1. BaCrAs (P4/nmm): r²SCAN+rVV10 ρ 5.74 g/cm3, energy relative to competing phases 112 meV atom⁻¹, E_coh per atom 3.79 eV per atom, total density of states (TDOS) at EF 0.08 per eV per atom
2. Cs3As (P63/m): r²SCAN+rVV10 ρ 3.87 g/cm3, energy relative to competing phases 25 meV atom⁻¹, E_coh per atom 1.79 eV per atom, total density of states (TDOS) at EF 0.23 per eV per atom